Computed values

(11$\bar{2}$0) Mn$_2$ZnO$_6$ surface (P$\bar{3}$1m), 9.6 Å thin film | r2SCAN | magnetization M: 0.44 μ_B/atom
Ti$_2$MoPt (P4/mmm) | HSEsol | computed energy band gap: 0.00 eV
Rh8Cu (I4/mmm), (100) surface, 8.0 Å film | PBEsol | computed energy band gap: 0.00 eV
(11$\bar{2}$0) K$_3$LaBr$_6$ surface (R$\bar{3}$), 8.2 Å thin film | PBEsol | surface energy per unit area: 0.14 J/m²
(110) MgZn$_2$Te$_3$ surface (C222$_1$), 11.8 Å thin film | PBEsol+U (remark: doubtful: it includes the strain energy of another functional's geometry) | surface energy per unit area: 0.43 J/m²
ordered In$_{0.6}$Al$_{0.3}$Ga$_{0.1}$P$_{0.4}$As$_{0.6}$ (Pm) | PBE0 (remark: doubtful: it includes the strain energy of another functional's geometry) | mixing enthalpy with respect to R3m In$_3$Ga$_2$P$_2$As$_3$ and R3m In$_3$Al$_2$P$_2$As$_3$: -1.953 meV atom⁻¹
Cu$_2$FeGeSe$_4$ (Fmm2) | HSE12s | largest on-site spin moment: 3.554 μ_B
Ti$_3$Nb$_2$Al$_2$C$_3$ (R$\bar{3}$m), neutral point defect V$_{Ti}$ (6-fold site), 40-atom host supercell | r2SCAN | mean outward NN displacement Δr around the defect: 0.076 angstrom | maximum displacement of a host atom from its unrelaxed position: 0.077 angstrom
Rb2Li4Br5Cl (C2) | MS1 | hole effective mass (harmonic mean over directions): 1.151 m0
In2Sb4S8ClF (Cm) | r2SCAN+D3(BJ) | calculated density: 4.476 g/cc | mean nearest-neighbour (NN) spacing: 2.487 angstrom | unit cell dimension a: 19.85 angstrom | lattice parameter b: 3.806 angstrom | unit-cell parameter c: 11.43 angstrom | lattice parameter β (conventional cell): 118.0 deg
InAl2As3 (Cc) | LDA | computed E$_g$ (direct): 0.939 eV
CaMnCl6, sheet | WC | largest on-site spin moment: 2.782 μ_B
B8 AlAs, point defect Cu$_{Al}$, 8.33% Cu doping | PBEsol | density of states within about 0.4 eV of the Fermi energy: 0.341 states/eV per atom
Zr$_3$In (I4/mmm), neutral point defect V$_{Zr}$ (site 2 of 2), Zr-rich environment, 36 atoms per supercell | HSE06 (remark: doubtful: it includes the strain energy of another functional's geometry) | formation enthalpy: 2.32 eV
Nb5Te4 (I4/m), (110) surface, 7.3 Å film | SOGGA | density of states within about 0.2 eV of the Fermi energy: 0.562 states/eV per atom
NbW$_2$S$_3$Te$_3$ (Cm), point defect Se$_{S}$ (site 2 of 3), sublattice concentration 1/9 | BEEF-vdW (remark: doubtful: it includes the strain energy of another functional's geometry) | substitution energy E$_{sub}$: 0.50 eV